Task: estimate the r2SCAN meta-GGA result for a neutral Y-on-Co antisite in Mg3Y2Co2 (Cmmm) (35-atom cell).
Answer: mean outward displacement of first-shell atoms from the defect site 0.197 Å and largest displacement magnitude among host-lattice atoms 0.342 Å

Q: What does optB88-vdW give for a nanosheet of Hf3Se2 (No. 139) (1L)?
A: The cleavage energy is 0.53 J/m².

Q: What does r2SCAN meta-GGA give for Ti4Ru5Ge (P4/mmm)?
A: The volume per atom is 14.2 Å3/atom.

Q: What does optPBE-vdW give for the AgBaSbSe3 (001) surface (No. 11) (9.0-Å-thick slab)?
A: The theoretical band gap is 1.40 eV.

Task: estimate the HSE06 hybrid DFT result for Si_{P} in a sheet of MgPSe3 (25% Si doping) (remark: doubtful).
Answer: electron work function 6.72 eV

Task: estimate the GGA-PBEsol result for the (11-20) surface of In2Ga2N3As (P3m1) (7.1 Å film).
Answer: electron affinity χ 4.62 eV

Q: What does GGA-PBEsol give for a slab model of the (100) surface of MnKF3 (thickness ~9 Å, Br replacing the outermost F atoms)?
A: The ⟨d_NN⟩ is 2.244 Å, the geometric thickness (center to center of the outermost atoms) is 9.665 Å and the d_NN between a substituted site and the rest of the film is 2.419 Å.

Q: What does BEEF-vdW give for Cu2Co4Nb3Ta3 (No. 139)?
A: The density of states N(E) averaged over approximately E_F ± 0.4 eV is 1.041 states/eV per atom.